Simulation summary

* monoclinic Ca2Mg2Ag3Au5In4 (Cm): mBEEF (remark: doubtful: it includes the strain energy of another functional's geometry) formation enthalpy -0.50 eV/atom